Formula  Symmetry  Case  Theory  Remark  Result
CdTi2Mo  P4/mmm  -  LDA  -  enthalpy of formation -0.2 eV/atom
trigonal BaY2S3 (barium yttrium sulfide)  P-3m1, No. 164  -  TM  -  enthalpy of formation -2.2 eV/atom
ReB3  R-3m  -  GGA-PBEsol  -  near-Fermi-level density of states (DOS, window half-width ≈ 0.2 eV) 0.336 states/eV per atom
tetragonal Au-Ni-Ga compound Au2NiGa  P4/mmm, No. 123  -  PET-OMat-S (machine-learned potential)  -  G_Hill 29.71 GPa; isotropic Young's modulus in the Voigt–Reuss–Hill (VRH) scheme 83.13 GPa; second-order elastic constant C11 180.8 GPa; second-order elastic constant C12 108.0 GPa; second-order elastic constant C13 125.1 GPa; second-order elastic constant C33 156.1 GPa
monoclinic aluminum sulfide (Al2S3)  C2/m, No. 12  -  r²SCAN  -  minimum distance from Al to any other atom 2.225 angstrom
tetragonal Ti-Co-Al compound Ti2CoAl3  P4/mmm, No. 123  -  GGA-PBEsol  without LO-TO splitting  maximum zone-center phonon frequency (no LO-TO splitting) 368 cm^-1
tetragonal Mg2ZnSe2Te  I-4m2, No. 119  keeping the Cd2ZnSe2Te lattice  GGA-PBEsol  -  computed band gap Eg 1.4 eV
tetragonal CsSn2F5 (cesium tin fluoride)  I4/mmm, No. 139  keeping the CsPb2F5 lattice  HSE  -  computed band gap Eg 3.9 eV
rhombohedral KYS2 (potassium yttrium sulfide)  R-3m, No. 166  +1% biaxial strain parallel to (11-20)  DD-r2SCANH  -  computed minimum direct band gap 4.895 eV
orthorhombic scandium(III) sulfide (Sc2S3)  Fddd, No. 70  -  GGA-PBEsol  -  frequency of the lowest Γ-point optical mode (negative values denote imaginary frequencies) 76.13 cm^-1
KGaGeSeS3  P1  -  HSEsol  -  V/N 27 Å³ per atom
rhombohedral CaCuF6 (calcium copper fluoride)  R-3, No. 148  -  GGA-PBEsol  -  net magnetization 0.1 μ_B/atom
cubic Rb2CsRhF6 (rubidium cesium rhodium fluoride)  Fm-3m, No. 225  -  HSE  without LO-TO splitting  maximum zone-center phonon frequency (no LO-TO splitting) 557 cm^-1
Pb3ZnTe4  C2/m  -  GGA-PBEsol  -  frequency of the lowest Γ-point optical mode (negative values denote imaginary frequencies) 34.76 cm^-1
rhombohedral ordered In0.6Al0.4As  R3m, No. 160  -  PET-OMat-S (machine-learned potential)  -  V/N 27 Å³ per atom
tetragonal FrTl2NbS4 (francium thallium niobium sulfide)  I-42m, No. 121  -  r²SCAN  -  static relative permittivity 16
tetragonal MgCd2WN4 (magnesium cadmium tungsten nitride)  I-42m, No. 121  -  M11  -  computed minimum direct band gap 8.650 eV
trigonal Be4Zn4S5Se3  P3m1, No. 156  -  GGA-PBEsol  -  birefringence Δn (ne − no) 0.022
trigonal In2AlN3 (indium aluminum nitride)  P3m1, No. 156  under uniaxial strain of -1.5% in the [0001] direction  GGA-PBEsol  -  computed minimum direct band gap 0.368 eV
tetragonal SrPd2P4 (strontium palladium phosphide)  I4/mmm, No. 139  -  LAK  -  near-Fermi-level density of states (DOS, window half-width ≈ 0.2 eV) 0.145 states/eV per atom
trigonal HgGeS  P3m1, No. 156  +2.4% biaxial strain parallel to (0001)  LDA  doubtful: it relaxed to a cell whose proportions differ from the given one's by over 8%; without LO-TO splitting  maximum zone-center phonon frequency (no LO-TO splitting) 321 cm^-1
tetragonal NbTi2AlB (niobium titanium aluminum boride)  P4/mmm, No. 123  -  RPA@r2SCAN  -  enthalpy of formation -0.3 eV/atom
orthorhombic ordered ZnSe0.75Te0.25  Pmm2, No. 25  shear strain of +5.4% between the [100] and [001] directions  rVV10  -  frequency of the lowest Γ-point optical mode (negative values denote imaginary frequencies) 43.85 cm^-1
Ti2InC  P63/mmc  -2.25% uniaxial strain along [0001]  PET-OMat-S (machine-learned potential)  without LO-TO splitting  maximum zone-center phonon frequency (no LO-TO splitting) 634 cm^-1
rhombohedral ordered Ge0.5Si3.5C  R3m, No. 160  -  r²SCAN  -  V/N 16 Å³ per atom
trigonal NaGeP  P3m1, No. 156  -  PET-OMat-S+D3(BJ) (machine-learned potential)  -  compression modulus 41 GPa
trigonal SrSbBiO6  P312, No. 149  under uniaxial strain of +1.5% in the [11-20] direction  r²SCAN  -  frequency of the lowest Γ-point optical mode (negative values denote imaginary frequencies) 109.6 cm^-1; mean electronic dielectric constant ε∞ 3.691; orientationally averaged refractive index in the long-wavelength limit 1.921
tetragonal Ta-V-W-Ru compound TaVWRu  P4mm, No. 99  -4.5% uniaxial deformation along [110], cell otherwise fixed  GGA-PBEsol  -  frequency of the lowest Γ-point optical mode (negative values denote imaginary frequencies) 120.9 cm^-1
monoclinic MgSnPAs  Cc, No. 9  -  r²SCAN  -  conduction-band effective mass 0.13 m0
tetragonal ordered Sn0.2Si0.8C  I-4, No. 82  -  r²SCAN  -  enthalpy of formation -0.1 eV/atom
hexagonal Hf4AgGaN2 (hafnium silver gallium nitride)  P-6m2, No. 187  -  GGA-PBEsol  -  second-order elastic constant C33 270.8 GPa; second-order elastic constant C44 67.15 GPa; Poisson's ratio (Voigt–Reuss–Hill average) 0.291; longitudinal sound velocity vl (polycrystalline) 4.695 km s⁻¹; transverse wave speed cT in a polycrystalline solid 2.549 km s⁻¹; θD from elastic constants 340.2 K
TiRhCuGa  F-43m  +1.2% biaxial strain in the (111) plane  GGA-PBEsol  -  V/N 14 Å³ per atom